DFT results

Calculations on GdLiRb2Cl6 [Fm-3m] with PBE+U yield a lattice constant a of 10.53 Å.
With HSE06@PBE, we obtain for CdSn3O4 [C2/m] (+3.6% (001) biaxial strain) a calculated band gap of 1.60 eV.
Calculations on PtTi2ZrSi4 [Pm] (-1% (001) biaxial strain) with PET-OMat-S (machine-learned potential) yield a volume of 15.7 Å³ per atom.
With PET-MAD-S 1.6+D3(BJ) (machine-learned potential), we obtain for BiPtY [F-43m] (+2% [111] uniaxial strain) (remark: without LO-TO splitting) a highest zone-center phonon of 161 cm⁻¹.